DFT results

RPBE//rev-vdW-DF2 gives the reaction CFC(O)CCO* → CFCO* + CCO* on Cu(111) a transition-state energy relative to the adsorbed reactant of 0.61 eV.

rev-vdW-DF2 gives the CH3C(CH2)CCH* ⟶ CH2C(CH2)CCH* + H* dissociation on the mixed Ru/Si-terminated (110) facet of RuSi (CsCl type) (remark: this method missed its lab check) a transition-state energy relative to the adsorbed reactant of 1.31 eV and a transition-state level on the energy profile, with the gas-phase reactant as zero of -1.18 eV.

r2SCAN+rVV10//rev-vdW-DF2 gives SiO* → O* + Si* on Ru(0001) (remark: the same calculation in rev-vdW-DF2 missed its lab check) a transition-state energy relative to the adsorbed reactant of 0.72 eV and a transition-state level on the energy profile, with the gas-phase reactant as zero of -2.57 eV.

RPBE//rev-vdW-DF2 gives CH3CHCHC(CH3)O(ads) → CH3CCHC(CH3)O(ads) + H(ads) on Al-terminated θ-phase CuAl2(001) a transition-state energy relative to the adsorbed reactant of 1.28 eV and a transition-state level on the energy profile, with the gas-phase reactant as zero of 0.09 eV.

r2SCAN+rVV10//rev-vdW-DF2 gives the elementary step CNH* → CN* + H* at the Al/Sc-terminated (111) surface of Al3Sc (remark: the same calculation in rev-vdW-DF2 missed its lab check) a transition-state energy relative to the adsorbed reactant of 1.13 eV.

rev-vdW-DF2 gives CH3CCH* dissociation to CH2CCH* + H* at the (111) surface of molybdenum (remark: this method missed its lab check) a transition-state energy relative to the adsorbed reactant of 0.46 eV and a transition-state level on the energy profile, with the gas-phase reactant as zero of -2.73 eV.

rev-vdW-DF2 gives the reaction CHNH* → CH* + NH* on Al-terminated γ-TiAl(110) (remark: this method missed its lab check) a transition-state energy relative to the adsorbed reactant of 0.38 eV.

optB88-vdW//rev-vdW-DF2 predicts that the reaction CH2NH2* → CH2* + NH2* on Mo/Si-terminated tetragonal MoSi2(110) (remark: the same calculation in rev-vdW-DF2 missed its lab check) has a transition-state energy relative to the adsorbed reactant of 1.16 eV.

RPBE//rev-vdW-DF2 predicts that the reaction CH3CH2CHC* → CH3CHCHC* + H* on Sc/Si-terminated ScSi(010) (axes c < a < b) (remark: the program warned about an electronic state) has a transition-state energy relative to the adsorbed reactant of 0.86 eV.

RPBE//rev-vdW-DF2 gives SiH3SiH(ads) → SiH3(ads) + SiH(ads) on C49-TiSi2(021) (Si termination, a < c < b) a transition-state energy relative to the adsorbed reactant of 0.40 eV.

optB88-vdW//rev-vdW-DF2 predicts that Hf(NH2)I2(ads) → HfI2(ads) + NH2(ads) on mixed-terminated (Hf/N) HfN(100) (remark: the same calculation in rev-vdW-DF2 missed its lab check) has a transition-state energy relative to the adsorbed reactant of 1.06 eV.

optB88-vdW//rev-vdW-DF2 gives the reaction CF3C(O)2CHC(CF3)O* → hfac* + O* on Ir(211) (hfac: hexafluoroacetylacetonate) (remark: the same calculation in rev-vdW-DF2 missed its lab check) a transition-state energy relative to the adsorbed reactant of 0.89 eV.

r2SCAN+rVV10//rev-vdW-DF2 gives the reaction SiCH3* → CH3* + Si* on Co(0001) (remark: the same calculation in rev-vdW-DF2 missed its lab check) a transition-state energy relative to the adsorbed reactant of 1.39 eV.

RPBE//rev-vdW-DF2 predicts that CCCH2CH(O)CC* dissociation into CCCH2CHO* and C2* on W(110) (remark: the barrier may be too low, as DFT didn't follow the whole path) has a transition-state energy relative to the adsorbed reactant of 0.56 eV.

rev-vdW-DF2 gives the elementary step AlHF* → AlH* + F* at the Al/Rh-terminated (110) surface of RhAl (remark: this method missed its lab check; a bond is so stretched that an adsorbate may be little more than its pieces) a transition-state energy relative to the adsorbed reactant of 1.41 eV.

optB88-vdW//rev-vdW-DF2 predicts that the reaction CH3Cl(a) → CH3(a) + Cl(a) on PtSi(011), Si termination, b < a < c axis convention (remark: the same calculation in rev-vdW-DF2 missed its lab check) has a transition-state energy relative to the adsorbed reactant of 0.47 eV and a transition-state level on the energy profile, with the gas-phase reactant as zero of 0.11 eV.

RPBE//rev-vdW-DF2 gives the bond scission of adsorbed Al(C2H5)Cl that gives AlCl* and C2H5* on the Al-terminated (110) surface of Al3Ti a transition-state energy relative to the adsorbed reactant of 0.44 eV.

rev-vdW-DF2 gives the reaction CH3CH2C* → CH3CHC* + H* on Al-terminated Al3Ta(110) (remark: this method missed its lab check) a transition-state energy relative to the adsorbed reactant of 1.08 eV.

r2SCAN+rVV10//rev-vdW-DF2 predicts that the reaction SiHCl* → SiH* + Cl* on Rh(111) (remark: the same calculation in rev-vdW-DF2 missed its lab check; the slab's lower magnetic state isn't used) has a transition-state energy relative to the adsorbed reactant of 0.11 eV.

r2SCAN+rVV10//rev-vdW-DF2 predicts that SiClCH2CHCH2(ads) → CH2CHCH2(ads) + SiCl(ads) on mixed-terminated (Co/Si) CoSi(100) (remark: the same calculation in rev-vdW-DF2 missed its lab check; the slab's lower magnetic state isn't used) has a transition-state energy relative to the adsorbed reactant of 0.99 eV.

RPBE//rev-vdW-DF2 gives the bond scission of adsorbed Ta(CH3)Cl2 that gives TaCl2* and CH3* on the Si-terminated (10-12) surface of TaSi2 (remark: the surface itself rearranges) a transition-state energy relative to the adsorbed reactant of 0.58 eV.

RPBE//rev-vdW-DF2 gives the reaction SiCl2I* → SiClI* + Cl* on Ni-terminated δ-Ni2Si(100) (axes b < a < c) (remark: a bond is so stretched that an adsorbate may be little more than its pieces) a transition-state energy relative to the adsorbed reactant of 0.27 eV.

rev-vdW-DF2 predicts that the reaction Mo((CH3)3CNH)((CH3)3CN)(NH)* → Mo((CH3)3CN)(NH)* + (CH3)3CNH* on Mo/N-terminated β-Mo2N(001) (remark: this method missed its lab check; the program warned about an electronic state) has a transition-state energy relative to the adsorbed reactant of 0.56 eV.

rev-vdW-DF2 predicts that the reaction Ti(HN(CH3)2)(N(CH3)2)(NH2)* → Ti(N(CH3)2)(NH2)* + HN(CH3)2* on N/Ti-terminated TiN(100) (remark: this method missed its lab check) has a transition-state energy relative to the adsorbed reactant of 0.63 eV.